Simulation summary

When the gas-phase dissociation SiF2ClBr⁺ → SiFClBr + F⁺ is calculated with ωB97M-V//ωB97X-D3(BJ) (remark: not checked against measurements), the dissociation energy at 0 K is 12.87 eV. When yttrium-doped wurtzite Al₀.₇₅Sc₀.₂₅N (16.7% of cation sites) ((0001)-oriented film at +1% biaxial strain, single Al₂₈Sc₁₂Y₈N₄₈ special quasirandom structure) is calculated with DFT-PBEsol (remark: the same calculation in HSE06 missed its lab check), the calculated band gap (counting any defect levels) is 2.77 eV. When Naᵢ in fluorite CaF₂ (chemical potentials referenced to the elemental phases) is calculated with rev-vdW-DF2 with HSE06 band edges (remark: a lower state may be missing; not checked against measurements), the formation energy with Fermi level in mid gap is -0.73 eV and the most stable charge with Fermi level in mid gap is 1 e. We ran r2SCAN+rVV10 on ZrO₂:Co (6.25 cat%) in the monoclinic P21/c phase with compensating V_O on 3.12% of sites (zero pressure, one Zr₃₀Co₂O₆₂ SQS) (remark: not checked against measurements) and found that its shortest edge of the pseudocubic cell is 5.141 Å, its middle edge of the pseudocubic cell is 5.201 Å and its longest edge of the pseudocubic cell is 5.301 Å. We ran r2SCAN+rVV10 on an adsorbed iridium cluster of 3 atoms on single-layer WS₂ (most stable configuration found, no reaction with the surface) (remark: this method missed its lab check; rests on an intact structure that is metastable against reacting with the surface) and found that its energy to detach one atom as an isolated adatom is 2.53 eV. We ran DFT-r2SCAN on polar orthorhombic (Pca21) ZrO₂ with Mg on 3.12% of the cation sites and compensating vacancies on 1.56% of the O sites (epitaxial constraint: polar phase (001), biaxial strain 0%, orientation of lowest energy for this phase, 1 SQS, Zr₃₁MgO₆₃) (remark: not checked against measurements) and found that its calculated band gap (counting any defect levels) is 4.06 eV. We ran DFT-r2SCAN on an O vacancy holding one H (charge 0; as H on metal; the missing O was bonded to 3 Ga; nearest metals Ga at 1.6 Å, Ga at 2.0 Å, Ga at 2.1 Å, Ga at 3.3 Å and Ga at 3.4 Å) in amorphous Ga2O3 (remark: not checked against measurements; a learned potential made the glass; this form is never the stable one in HSE06) and found that its standard deviation of the whole ESR pattern from In, Ga and H hyperfine splittings is 83.2 mT, its standard deviation of the whole ESR pattern from In, Ga and H hyperfine splittings (without the nucleus that adds most) is 40.2 mT and its participation ratio of the spin (as a share of a cell of about 180 atoms) is 0.048. We ran r2SCAN+rVV10 on the removal of one surface atom as H2O(g) on otherwise clean, siloxane-terminated (0001) surface of α-quartz SiO₂ at an adsorbed HBr coverage of 2.8 nm⁻² (1.44 nm² slab cell) (remark: not checked against measurements; a rebuilt layer, which a real surface needn't reach; an upper bound) and found that its removal energy (at the easiest site found, with any ligands taken from the surface) is 2.57 eV. When CH3CH2CH3 adsorbed on Si-terminated TiSi(210) (axes b < c < a) is calculated with rev-vdW-DF2, the zero-point energy change on adsorption is 0.01 eV, the net Bader charge on the adsorbate is -0.05 e, the work function change on adsorption (one adsorbate per 0.97 nm²) is -0.42 eV and the highest harmonic wavenumber of the adsorbate is 3006 cm-1. We ran HSE06 on r2SCAN+rVV10 geometries on an anti-aligned SnS₂ bilayer in the AbC AcB registry (stacking notation starts at the bottom, capitals mark anions) (remark: not checked against measurements) and found that its calculated band gap is 2.33 eV. We ran LAK on r2SCAN geometries on a Ga atom (neighbours O at 1.90, 1.94, 2.02 and 2.15 Å; H at 1.56 Å; nearest metal Ga at 2.95 Å; 1.56 Å from the defect) at an O vacancy holding one H (charge -1; as H on metal; the missing O was bonded to 2 Ga and 1 Zn; nearest metals Ga at 1.9 Å, Zn at 2.5 Å, Ga at 2.9 Å, Ga at 3.1 Å and In at 3.6 Å) in a-InGaZnO₄ (remark: such values missed their lab check; a learned potential made the glass; metals trap two of the electrons, and in HSE06 such forms are almost never as stable as charge +1; includes a lasting rearrangement of the glass) and found that its quadrupole coupling C_Q of ⁷¹Ga is -25.1 MHz and its field-gradient asymmetry η is 0.72. When MoOF4 adsorbed on a full inhibitor layer of butanethiol (bound by BuSH → C4H9* + S* + ½ H2; 2.7 per nm²), less one molecule per cell, on clean (110) surface of tungsten (A = 1.48 nm², P = 10 Pa) is calculated with transition-state theory on optB88-vdW//r2SCAN+rVV10 (remark: not checked against measurements; with estimated vibrations), the log10 of the equilibrium fractional coverage by the intact molecule, ignoring reactions (400 °C) is 0.0. When V_Al in cubic Al (space group No. 225) is calculated with RPBE + defect scattering theory, the residual resistivity in the dilute limit is 1.38 μΩ cm per at.%. When the gas-phase dissociative electron attachment e⁻ + SiH(NMe2) → SiH⁻ + NMe2 is calculated with B2GP-PLYP-D3(BJ)//ωB97X-D3(BJ) (remark: not checked against measurements), the thermochemical threshold energy at 0 K is 2.93 eV. We ran a mean-field microkinetic model on r2SCAN+rVV10//rev-vdW-DF2 (worse than guessing on published processes) on the Rh(CH₂CHCH₂)(CO)₂/(CH₃)₃CNH₂ thermal ALD process for Rh on Rh(111) (doses: 10 Pa for 2 s then 100 Pa for 10 s, with 5 s purges) (remark: this model missed its lab check; the model has no sink for the precursor's carbon, so any that stays limits growth; the slab's lower magnetic state isn't used; no growth of Rh, with solid C favoured; that may be false, as this functional puts deposition too far uphill; not yet steady) and found that its net Rh growth per cycle (100 °C) is 0.0060 atoms/nm². When Sc(CH3CH(CH2)CH3)Cp2 adsorbed on Al/Sc-terminated Al3Sc(111) is calculated with rev-vdW-DF2 (remark: a pose with a barely broken bond is lower; some starts fell apart, so it may be short-lived), the Sc-H bond length within the adsorbate is 2.17 Å and the longest C-C bond length within the adsorbate is 1.54 Å. We ran r2SCAN on HSE06 geometries on the V_C-B_C complex in 4H-SiC (space group No. 186) (4H polytype, charge 0, spin 1/2, on the quasi-cubic site of C and the quasi-cubic site of C, about C1 symmetry, nucleus: C with 4 Si at 1.86 to 1.90 Å, 1.86 Å from the atom with the most spin) and found that its net spin on the atom (in its Voronoi cell) is 0.031 electrons. We ran PBE0-D3(BJ)//ωB97X-D3(BJ) on gaseous GaMe2F (name: fluorodimethylgallium) and found that its vertical ionization energy is 10.11 eV. When a Zn atom (bonded to 4 O; 3.55 Å from the defect) at an O vacancy (charge +2; the missing O was bonded to 3 In; nearest metals In at 2.1 Å, In at 2.2 Å, In at 2.6 Å, In at 2.7 Å and Zn at 3.6 Å) in amorphous In-Ga-Zn-O (In:Ga:Zn = 3:1:2) is calculated with HSE06 on r2SCAN geometries (remark: such values missed their lab check; a learned potential made the glass), the quadrupole coupling C_Q of ⁶⁷Zn is 24.9 MHz. When the reaction [C4H9S]* + MoO2Cl2 → Cl* + [C4H9S]MoO2Cl at a full inhibitor layer of butanethiol (bound by BuSH + OH* → C4H9S* + H2O; 3.1 per nm²), less one molecule per cell, on amorphous Ta₂O₅ surface with an OH density of 4.7 nm⁻² (A = 1.27 nm², P = 10 Pa) is calculated with transition-state theory on r2SCAN+rVV10 (remark: not checked against measurements; one patch of a glass that a learned potential made; the slab has a lower form; with estimated vibrations), the Arrhenius activation energy of the reaction from the adsorbed state (400 °C) is 0.54 eV, the log10 of the prefactor of the reaction from the adsorbed state in s⁻¹ (400 °C) is 12.9, the log10 of the rate constant of the reaction from the adsorbed state in s⁻¹ (400 °C) is 8.8, the log10 of the reverse rate constant in s⁻¹ (400 °C) is 8.8, the Arrhenius activation energy of desorption of the gaseous product (400 °C) is 1.04 eV and the log10 of the prefactor of desorption of the gaseous product in s⁻¹ (400 °C) is 19.5. We ran r2SCAN-D4//ωB97X-D3(BJ) on the electron-attachment-induced fragmentation of vapor-phase MnI(CO) into Mn(CO)⁻ and neutral I (remark: not checked against measurements) and found that its thermochemical threshold energy at 0 K is 2.80 eV. When wurtzite AlN with La on 16.7% of the cation sites ((0001) film at +1% biaxial strain, one quasi-random Al40La8N48 cell) is calculated with DFT (LDA) (remark: not checked against measurements), the longitudinal sound speed along c at open circuit is 8.47 km/s. When a Ga atom (with a share of the trapped electrons; neighbours O at 1.84, 1.84 and 1.89 Å; nearest metal In at 2.59 Å; 1.61 Å from the defect) at an O vacancy (charge 0; the missing O was bonded to 1 In, 1 Ga and 1 Zn; nearest metals Ga at 1.6 Å, Zn at 1.8 Å, In at 2.0 Å, Zn at 3.4 Å and Ga at 3.5 Å) in amorphous In-Ga-Zn-O (In:Ga:Zn = 1:2:1) is calculated with DFT-r2SCAN (remark: not checked against measurements; a learned potential made the glass; with the core hole its sign may differ), the initial-state Ga 1s binding-energy shift (relative to its element's mean in the defect-free film) is 0.02 eV and the initial-state Ga 1s binding-energy shift (relative to the same atom without the defect) is 0.45 eV. We ran PBE0-D3(BJ)//ωB97X-D3(BJ) on the gas-phase ion-pair formation e⁻ + Y(iPr-fmd)2 → Y(iPr-fmd)⁺ + iPr-fmd⁻ + e⁻ (iPr-fmd: N,N'-diisopropylformamidinato) (remark: not checked against measurements) and found that its thermochemical threshold energy at 0 K is 7.66 eV. We ran r2SCAN-D4//rev-vdW-DF2 on solid Nb(NtBu)(NMe2)3 (disordered molecular crystal modeled as ordered, space group R-3, 2 formula units in the primitive cell) (remark: the same calculation in rev-vdW-DF2 missed its lab check on differences between like compounds) and found that its static sublimation energy (no vibrations) is 91.9 kJ/mol, its sublimation enthalpy at 298 K is 87.6 kJ/mol and its D4 dispersion part of the static sublimation energy is 58.7 kJ/mol. When the gas-phase reaction CoCp(chd) → Co(chd) + Cp (chd: 1,3-cyclohexadiene) is calculated with a collision-limit estimate on r2SCAN-D4//PBE0-D3(BJ) (remark: not checked against measurements; a ground state's spin is unsure), the log10 of an upper bound on the high-pressure rate constant in s⁻¹ (200 °C) is -27.5, the log10 of an upper bound on the high-pressure rate constant in s⁻¹ (300 °C) is -19.1 and the log10 of an upper bound on the high-pressure rate constant in s⁻¹ (400 °C) is -13.1. We ran RPBE on Irᵢ in orthorhombic IrSi (space group No. 62) (remark: the same calculation in r2SCAN missed its lab check on diffusion in compounds; the perfect crystal would probably distort at 0 K; the crystal distorts easily, so it may depend on the cell; may not be converged with the cell's size) and found that its activation energy of diffusion, formation plus migration (along b, stoichiometric crystal at 300 °C) is 3.50 eV. When an inhibitor layer of isopropanol (bound by iPrOH → C3H7O* + H*, opening a bond of the surface) on amorphous Si₃N₄ with 4.3 NH₂ and 4.3 NH per 100 Å² of surface (in-plane cell area 1.16 nm²) is calculated with ωB97M-V//r2SCAN+rVV10 (remark: r2SCAN+rVV10 missed its lab check on layers' densities and losses; one more molecule would fit; one patch of a glass that a learned potential made; sensitive to the site; the slab has a lower form; this layer may not form), the saturation coverage (until sites run out or further molecules gain over 0.8 eV less than the first) is 1.7 molecules per nm². When an isolated system of one neutral helium atom and one neutral boron atom (CM-frame energies, classical scattering off the repulsive wall of the lowest electronic state found) is calculated with scalar-relativistic LDA (remark: not checked against measurements), the momentum-transfer cross section (at 100 eV) is 0.566 Å², the momentum-transfer cross section (at 300 eV) is 0.220 Å² and the momentum-transfer cross section (at 1000 eV) is 0.0547 Å². When an I atom (bonded to Hf of the surface; accepting an H bond from O) of reacted HfI4 (split into HfI3 (on Hf and O) and I (on Hf)) on hydroxylated monoclinic HfO2(-111), with 2.3 terminal OH and 2.3 bridging OH per nm² (coverage 0.76 per nm²) is calculated with r2SCAN+rVV10 (remark: other products may be lower), the bond length I-Hf (to the surface) is 2.95 Å, the hydrogen-bond length from H to its acceptor (accepted from O) is 2.29 Å and the height above the adsorbate-free surface's top heavy atom is 1.4 Å. When interstitial H in amorphous In-Zn-O with an In/Zn atomic ratio of 1/5 (model 2 (150 atoms/cell)) is calculated with r2SCAN + transition-state theory (remark: a learned potential made the glass; the activation energy is too high, to judge by measurements), the log10 of the defect's diffusivity in cm²/s (charge +1, at 100 °C) is -17.5, the log10 of the defect's diffusivity in cm²/s (charge +1, at 200 °C) is -14.1, the log10 of the defect's diffusivity in cm²/s (charge +1, at 300 °C) is -11.9 and the log10 of the defect's diffusivity in cm²/s (charge +1, at 400 °C) is -10.4. We ran DFT-r2SCAN on sphalerite-structure GaN:(Sr,Zr) with 16.7 at.% Sr and 16.7 at.% Zr relative to all cations (zero pressure, one Ga₃₂Sr₈Zr₈N₄₈ SQS) (remark: not checked against measurements) and found that its lattice constant a is 4.751 Å.